Calculated properties

crystal; space group; method; remark; net spin moment [μB/atom]
orthorhombic Sn2VW; #51; r²SCAN; the magnetic order is undecided; 0.0
hexagonal Ba2GeO3; #173; r²SCAN; -; 0.0